First-principles data

anatase TiO2 (I41/amd) doped with Ta on 6.25% of the Ti sites (1.8×10²¹ cm⁻³), neutral dopants arranged periodically, fixed undoped r2SCAN cell, without spin-orbit interaction | TASK on r²SCAN geometries (remark: not checked against measurements) | dopant scattering potential for electrons (rms matrix element times cell volume, between states 0.66 Å⁻¹ apart and 0.12 eV from the band edge): 4 eV Å³
zinc-blende GaAs (space group F-43m), N on As's site next to interstitial H, charge 0, C3v symmetry, local vibrational mode: the 2nd highest of 4, a bend or wag of H across its bond to N, 2-fold degenerate | HSE06 at r²SCAN's lattice | harmonic wavenumber (64-site cell, one k-point): 979 cm-1
amorphous oxide with a metal composition of In:Ga:Zn = 2:3:1, O atom (neighbours Ga at 1.83 Å (which has 4 O), Ga at 1.87 Å (4 O), In at 2.00 Å (5 O)), defect-free, melt-quenched sample 4 | LAK ΔSCF on r²SCAN geometries (remark: not checked against measurements; a learned potential made the glass) | core-level O 1s binding-energy shift (relative to its element's mean in the defect-free film): 0.49 eV
amorphous Ga2O3, Ga atom (bonded to 5 O; 3.65 Å from the defect) at an O vacancy holding one H (charge +1; as H on metal; the missing O was bonded to 3 Ga; nearest metals Ga at 1.7 Å, Ga at 1.9 Å, Ga at 2.8 Å, Ga at 2.9 Å and Ga at 3.2 Å) | r2SCAN (remark: not checked against measurements; a learned potential made the glass; without the cell's charged background, about 0.2 eV higher per unit of positive charge; with the core hole its sign may differ) | initial-state Ga 1s binding-energy shift (relative to its element's mean in the defect-free film): -0.15 eV | initial-state Ga 1s binding-energy shift (relative to the same atom without the defect): 0.01 eV